Calculated properties

the reaction CCHC(C)CHC* → CCHCCHC* + C* on Ru(10-11) was studied in harmonic transition-state theory on r2SCAN+rVV10//rev-vdW-DF2 (remark: the same calculation in rev-vdW-DF2 missed its lab check on barriers), where its 200 °C forward rate constant, log10(k/s⁻¹) equals -4.5, its 300 °C forward rate constant, log10(k/s⁻¹) equals -1.3, its 400 °C forward rate constant, log10(k/s⁻¹) equals 1.0 and its log10 of the reverse rate coefficient in s⁻¹ per surface site at 300 °C, for unit coverages of the reacting species equals -4.4.